Crystal	System	Functional	Remark	Lattice thermal conductivity κ_L at 300 K for a boundary mean free path of 20 nm [W m⁻¹ K⁻¹]	Lattice thermal conductivity κ_L at 300 K for a boundary mean free path of 100 nm [W m⁻¹ K⁻¹]	Lattice thermal conductivity κ_L at 300 K for a boundary mean free path of 1000 nm [W m⁻¹ K⁻¹]
3C-SiC	B_i, [defect] = 1×10²⁰ cm⁻³, q = +3, ignoring scattering from mobile carriers	r2SCAN + T-matrix and Boltzmann transport	this method missed its lab check on dopants that give free carriers; the defect's scattering is probably a little low; may not be converged in the phonon mesh	29.4	70.6	160